{"formula": "a-InGaZnO4 (cooling rate 270 K/ps)", "case": "O atom (bonded to 1 In, 2 Ga and 1 Zn; 2.88 Å from the defect) at interstitial H (charge -1; as H on metal; nearest metals Zn at 1.6 Å, In at 2.1 Å, Ga at 2.3 Å, Ga at 2.9 Å and Ga at 3.0 Å)", "xc": "HSE06 on r2SCAN geometries", "remark": "such values missed their lab check; a learned potential made the glass; usually not the lowest form at this charge", "oxygen-17 quadrupolar coupling C_Q [MHz]": -3.25}
{"formula": "amorphous 1:3:2 indium-gallium-zinc oxide", "case": "O atom (bonded to 1 In, 1 Ga and 1 Zn; 2.83 Å from the defect) at an O vacancy (charge 0; the missing O was bonded to 2 In, 1 Ga and 1 Zn; nearest metals In at 1.8 Å, In at 1.9 Å, Ga at 2.2 Å, Zn at 2.5 Å and Ga at 3.6 Å)", "xc": "LAK on r2SCAN geometries", "remark": "such values missed their lab check; a learned potential made the glass", "oxygen-17 quadrupolar coupling C_Q [MHz]": 4.27}
{"formula": "amorphous In-Ga-Zn oxide (In:Ga:Zn = 10:1:1)", "case": "O atom (bonded to 3 In; 3.78 Å from the defect) at an O vacancy (charge +2; the missing O was bonded to 3 In; nearest metals In at 2.4 Å, In at 2.6 Å, In at 2.9 Å, In at 2.9 Å and Zn at 3.2 Å)", "xc": "LAK on r2SCAN geometries", "remark": "such values missed their lab check; a learned potential made the glass", "oxygen-17 quadrupolar coupling C_Q [MHz]": 4.71}
{"formula": "amorphous 1:1:2 indium-gallium-zinc oxide", "case": "O atom (bonded to 2 Ga and 1 Zn at 1.81 to 2.02 Å), defect-free, melt-quenched sample 2", "xc": "r2SCAN with semicore states", "remark": "such values missed their lab check; a learned potential made the glass", "oxygen-17 quadrupolar coupling C_Q [MHz]": 5.19}